Computed values

## Ce:Hf0.5Zr0.5O2 in the antipolar Pbca phase, 12.5 cation% Ce, clamped to the polar phase's (111) plane at -2% biaxial strain, in its own lowest orientation, one quasi-random Hf14Zr14Ce4O64 cell
r2SCAN meta-GGA results
remark: not checked against measurements
energy relative to the polar Pca21 film: -8.1 meV per formula unit

## Hf(CH3O)(MeCp)2(CH3) adsorbed on Hf/N-terminated HfN(100)
detailed balance with unit sticking on r²SCAN+rVV10//rev-vdW-DF2 results
remark: the same calculation in rev-vdW-DF2 missed its lab check on binding energies
log10 of the desorption rate constant in s⁻¹ (200 °C): -10.6
log10 of the desorption rate constant in s⁻¹ (300 °C): -5.4
log10 of the desorption rate constant in s⁻¹ (400 °C): -1.7

## amorphous GaF3, ligand transfer F* + SiHCl(CH3)2 → Cl* + SiHF(CH3)2, which hands Cl to a top Ga atom (originally bonded to 5 F), 1.39 nm² cell
r²SCAN+rVV10 results
remark: one site of one small amorphous model
zero-point correction to the activation barrier (from the adsorbed state): -0.01 eV
zero-point correction to the transition-state energy (relative to the separated reactants): 0.02 eV
zero-point correction to the adsorption energy before reaction: 0.03 eV
zero-point correction to the reaction energy (from the separated reactants to the separated products): 0.00 eV

## elemental silver (Fm-3m, #225), freestanding 1.19 nm thick membrane with (111) surface orientation, made, 5 atomic layers, with 6.9 Cl atoms/nm² adsorbed in an ordered layer on the top face
r2SCAN meta-GGA results
height of Cl above the film's highest atom: 1.93 Å
shortest distance from adsorbed Cl to Ag: 2.51 Å

## Al on the Ru site at the coincidence interface between RuAl(110) and Ti-terminated TiN(111), one antisite atom per 1.64 nm², matched at 13:21 surface cells, rotated by 11.3°, TiN strained by 1.7% and -1.2%
r2SCAN meta-GGA results
remark: not checked against measurements; an idealized interface, with no sites tried inside the TiN; the conductor would break within itself first
free-surface segregation energy from a substitutional site in bulk RuAl (negative if bound) (antisite atom on the RuAl fracture surface): -0.99 eV

## 4H-silicon carbide, vanadium at the silicon position complexed with boron at the carbon position, 4H polytype, charge -1, spin 1/2, on the quasi-cubic site of C and the quasi-cubic site of Si, about Cs symmetry, nucleus: Si with 4 C at 1.86 to 1.90 Å, 3.0 Å from the atom with the most spin, mean of 2 alike
HSE06 hybrid DFT results
remark: a mean over unlike nuclei or directions; sensitive to the k-mesh; the isotropic part lacks core polarization
isotropic ²⁹Si hyperfine coupling a: -27.5 MHz
axial ²⁹Si hyperfine coupling b (A∥ = a + 2b): -1.19 MHz

## amorphous HfSiO4, reaction Hf-O + H2S → Hf-SH + H-O of one molecule with one Hf-O bond, at one 2.07 Å bond picked as typical, with the attacked Hf bonded to 6 O, and the leaving O to 1 Si and 2 Hf at angles of 100° and 141° to the bond
r²SCAN+rVV10 results
remark: this method missed its lab check on reaction energies; a learned potential made the glass; other bonds change too; the search is unsure in glasses with a metal; the attacked bond doesn't fully break
free energy of reaction (each gas at 1 bar, 25 °C): 1.48 eV
free energy of reaction (each gas at 1 bar, 400 °C): 2.17 eV
free energy of reaction (each gas at 1 bar, 900 °C): 3.05 eV

## gaseous MgC4H10O in the saturated vapor over solid Mg4(OiPr)4(Me)4, molecular crystal, space group P2/c, 2 formula units per primitive cell
r²SCAN-D4//rev-vdW-DF2 results
remark: the same calculation in rev-vdW-DF2 missed its lab check on differences between like compounds; melting and decomposition are ignored; this method overstates metal-organics' vapor pressures, on average over tenfold
mole fraction (at the temperature where the vapor pressure is 1 Torr): 9.5e-17

## ZrSSe/ZrS2 heterobilayer (ZrSSe on top, ordered Se-Zr-S from the bottom) under interlayer sliding from AbC AbC to AbC BcA stacking, sites lettered from the bottom, anions in capitals, strained to a common lattice
r²SCAN+rVV10 results
remark: not checked against measurements
lattice constant: 3.704 Å
biaxial strain of the ZrS2 layer: 0.74 %
biaxial strain of the ZrSSe (Se-Zr-S from the bottom) layer: -0.78 %
magnitude of the electrostatic potential step across a lone ZrSSe layer on this lattice: 0.057 V
change in the electrostatic potential step (vacuum above minus below): 37.3 mV
switchable 2D polarization (half the magnitude of the change in the vertical dipole per area): 0.165 pC/m

## a-SiO2 (4.1 OH/nm²), band of the bend of OH bonded to Si (mixed with the motion of the slab's own bonds; the higher in wavenumber of 2 such; one mode per cell) at the reacting site before the step O-H* + SiPh(OMe)3 → O-SiPh(OMe)2* + MeOH, 1.5 nm² cell
DFT (PBEsol) results
remark: not checked against measurements; one small patch, and a learned potential made the glass; less sure, as it couples to atoms that were held
infrared intensity (per cell, field normal to the surface): 76 km/mol

## interstitial hydrogen near the interface between amorphous ZrO2 and the underlying amorphous Al2O3, 4.2 Å into the amorphous ZrO2 from interface 2, bonded to 1 O at charge +1, bonded to 2 Zr at charge -2, Fermi level at the VBM of amorphous ZrO2, against H2 molecules
HSE06 hybrid DFT results
remark: one site in one model; not checked against measurements
formation energy (charge +1): -3.01 eV
formation energy (charge -1): 4.15 eV
formation energy (charge -2): 8.98 eV

## c-indium(III) oxide, N_O–Mg_In pair, charge +2, spin 1, on the In site with 6 O at a mean 2.19 Å, about C1 symmetry, nucleus: In with 5 O at 2.10 to 2.17 Å, 3.47 Å from the atom with the most spin
r²SCAN on HSE06 geometries results
quadrupole coupling eQVzz/h of ¹¹⁵In: 231 MHz
net spin on the atom (in its Voronoi cell): 0.006 electrons

## ordered Hf0.5Zr0.5O2 (Pc, #7), v_O–W_Hf pair, polar orthorhombic phase, Hf and Zr in alternate (001) planes, charge -1, spin 1/2, on the O site with 1 Hf and 2 Zr at a mean 2.11 Å, about C1 symmetry
HSE06 hybrid DFT results
remark: this charge is never the stable one; the ground state is unsure
net spin on all the Hf atoms: 0.01 electrons
net spin on all the O atoms: 0.18 electrons
net spin on all the W atoms: 0.84 electrons
net spin on all the Zr atoms: -0.03 electrons

## TiB2 (P6/mmm), (10-10) surface, AlB2-type structure, 15.7 Å slab, relaxed in the 1×1 cell, cut between atomic planes 0.87 Å apart, with B outermost on one side and Ti on the other
r2SCAN meta-GGA results
remark: r2SCAN probably overstates the clean faces' magnetism
work function (on the side cut with B outermost): 4.69 eV
work function (on the side cut with Ti outermost): 3.83 eV

## amorphous mixed oxide of indium, gallium and zinc in the atomic proportions 5:1:6, O atom (neighbours Zn at 2.00 Å (which has 4 O), Zn at 2.03 Å (4 O), In at 2.18 Å (6 O), In at 2.40 Å (6 O)), defect-free, quenched sample 6, 1 eV broadening, energy scale calibrated to ZnO's measured peak
r²SCAN with half a core hole results
remark: not checked against measurements; a learned potential made the glass
peak cross-section of the O K-edge absorption (1st of 3 peaks): 1.30 Mb
peak cross-section of the O K-edge absorption (2nd of 3 peaks): 0.97 Mb
peak cross-section of the O K-edge absorption (3rd of 3 peaks): 0.41 Mb

## amorphous In-Ga oxide (In:Ga = 1:2), Ga atom (bonded to 4 O; 3.78 Å from the defect) at interstitial H (charge -1; as a hydroxyl; nearest metals Ga at 2.5 Å, Ga at 2.6 Å, In at 2.9 Å, In at 3.1 Å and Ga at 3.3 Å)
HSE06 on r²SCAN geometries results
remark: such values missed their lab check; a learned potential made the glass; it may ionize in a larger cell; metals trap two of the electrons, and in HSE06 such forms are almost never as stable as charge +1
quadrupole coupling C_Q of ⁷¹Ga: -20.7 MHz